Calculated properties

Formula; Symmetry; Theory; Result
CsIrTe2; R-3m; SevenNet-l3i5 (machine-learned potential); "C44 16.70 GPa; Poisson's ratio ν_H in the Hill approximation 0.333; polycrystalline P-wave velocity 3.050 km/s; transverse elastic wave velocity in the polycrystal 1.527 km/s; θ_D from elastic constants 162.2 K"
PbZn3TeSe2S; Pm; PBEsol; "m_h* (harmonic average over directions) 0.722 m₀; Voigt–Reuss–Hill shear modulus 15.22 GPa; modulus of elasticity (Hill average) 41.02 GPa; maximum zone-centre vibrational frequency of the computational cell 304.7 cm^-1; mixing enthalpy with respect to Pm PbZn3TeSe3 and Pm PbZn3TeS3 -8.415 meV atom⁻¹; Poisson's ratio ν_H in the Hill approximation 0.348"